Computed values

CH2CNHCH/Rh(111) adsorption system
functional: rev-vdW-DF2
smallest bond length between C of the adsorbate and Rh of the surface: 1.91 Å
intra-adsorbate C–H bond length: 1.10 Å
longest carbon-nitrogen bond length in the adsorbate: 1.42 Å
intra-adsorbate N–H bond length: 1.03 Å
C–C bond length in the adsorbate: 1.47 Å